First-principles data

Formula	Space group	Theory	Remark	Residual resistivity per at.% of excess Sc (dilute limit, with Sc on Al's site as the compensating defect) [μΩ cm]
cubic ScAl3	No. 221	RPBE + defect scattering theory	not checked against measurements; this defect holds the excess only above a site fraction of about 2e-07 at 400 °C	15.5